- a free-standing (-101) film of 3 cation layers cut from monoclinic (P21/c) ZrO2, bare: r²SCAN on r²SCAN+rVV10 geometries (remark: not checked against measurements; the film left that phase as it relaxed, and what it became depends on the search) slab energy in excess of the bulk crystal divided by the total area of both surfaces 1.293 J/m2, relative energy with the bulk monoclinic (P21/c) phase set to zero 951.8 meV per cation, absolute difference in E_vac between the top and bottom surfaces 0.00 eV